DFT results

tetragonal TiTa (space group P4/nmm) by DFT-r2SCAN -> reflectance at a wavelength of 450 nm 42 %, reflectance at a wavelength of 550 nm 43 %, reflectance at a wavelength of 633 nm 54 %, reflectance at a wavelength of 650 nm 58 %
orthorhombic Y₄Rh₃Zn (space group Pmmm) by DFT-r2SCAN -> reflectance at a wavelength of 450 nm 37 %, reflectance at a wavelength of 550 nm 46 %, reflectance at a wavelength of 633 nm 59 %, reflectance at a wavelength of 650 nm 60 %
monoclinic BiScS₂ (space group P2/c) by r2SCAN+rVV10 -> reflectance at a wavelength of 450 nm 32 %, reflectance at a wavelength of 550 nm 40 %, reflectance at a wavelength of 633 nm 35 %, reflectance at a wavelength of 650 nm 33 %
orthorhombic LaNi₄Al (space group Cmmm) by DFT-r2SCAN -> reflectance at a wavelength of 450 nm 53 %, reflectance at a wavelength of 550 nm 59 %, reflectance at a wavelength of 633 nm 62 %, reflectance at a wavelength of 650 nm 62 %
orthorhombic La₂PdZn₃ (space group Fmmm) by DFT-r2SCAN -> reflectance at a wavelength of 450 nm 46 %, reflectance at a wavelength of 550 nm 63 %, reflectance at a wavelength of 633 nm 69 %, reflectance at a wavelength of 650 nm 71 %
orthorhombic La₃Y₂Ag₃ (space group Immm) by DFT-r2SCAN -> reflectance at a wavelength of 450 nm 52 %, reflectance at a wavelength of 550 nm 55 %, reflectance at a wavelength of 633 nm 55 %, reflectance at a wavelength of 650 nm 56 %
cubic MgIrCuSn (space group F4̄3m) by DFT-r2SCAN -> reflectance at a wavelength of 450 nm 50 %, reflectance at a wavelength of 550 nm 38 %, reflectance at a wavelength of 633 nm 35 %, reflectance at a wavelength of 650 nm 38 %
monoclinic Pt₂Sb (space group C2/m) by DFT-r2SCAN -> reflectance at a wavelength of 450 nm 57 %, reflectance at a wavelength of 550 nm 60 %, reflectance at a wavelength of 633 nm 62 %, reflectance at a wavelength of 650 nm 63 %
orthorhombic BaNi₂Ge₂ (space group Cmcm) by DFT-r2SCAN -> reflectance at a wavelength of 450 nm 42 %, reflectance at a wavelength of 550 nm 44 %, reflectance at a wavelength of 633 nm 48 %, reflectance at a wavelength of 650 nm 50 %
orthorhombic Pd₅Te (space group Cmmm) by DFT-r2SCAN -> reflectance at a wavelength of 450 nm 58 %, reflectance at a wavelength of 550 nm 64 %, reflectance at a wavelength of 633 nm 64 %, reflectance at a wavelength of 650 nm 64 %
Mg4Ag2Au (space group R-3m) by DFT-r2SCAN -> reflectance at a wavelength of 450 nm 74 %, reflectance at a wavelength of 550 nm 75 %, reflectance at a wavelength of 633 nm 74 %, reflectance at a wavelength of 650 nm 75 %
tetragonal CaGaBi₂ (space group P4/mmm) by r2SCAN+rVV10 -> reflectance at a wavelength of 450 nm 73 %, reflectance at a wavelength of 550 nm 74 %, reflectance at a wavelength of 633 nm 78 %, reflectance at a wavelength of 650 nm 78 %